Computed values

Within r2SCAN + T-matrix and Boltzmann transport, chromium incorporated on the silicon sublattice (Cr_Si) in 4H-SiC (4H polytype, 1×10²⁰ cm⁻³ neutral defects on hexagonal Si sites, 2 unpaired electrons each, orientational average) (remark: this method missed its lab check; leaves out scattering by the defect's spin or reorientation) is found to have a reduction of the lattice thermal conductivity at 300 K of 42 % and an added thermal resistivity at 300 K of 1.7 m K/kW.